Computed values

Q: What does hybrid DFT (HSE06) give for a defect pair of a vacancy on the yttrium sublattice and hydrogen in an interstitial position (V(Y)–Hᵢ) in cubic Y₂O₃ (S = 1/2 center of charge -1 and roughly C1 symmetry, on the Y site coordinated by 6 O at 2.28 Å on average) (remark: this charge is never the stable one)?
A: The total spin-up minus spin-down population of the H atoms is 0.00 electrons, the total spin-up minus spin-down population of the O atoms is 1.03 electrons and the total spin-up minus spin-down population of the Y atoms is -0.03 electrons.

Task: estimate the r2SCAN on HSE06 geometries result for a defect pair of hydrogen in an interstitial position and hydrogen in an interstitial position (Hᵢ–Hᵢ) in zircon (ZrSiO₄) (+1 charge state, S = 1/2, symmetry close to C1) (remark: this charge is never the stable one).
Answer: total spin-up minus spin-down population of the H atoms 0.02 electrons, total spin-up minus spin-down population of the O atoms 0.21 electrons, total spin-up minus spin-down population of the Si atoms 0.02 electrons and total spin-up minus spin-down population of the Zr atoms 0.75 electrons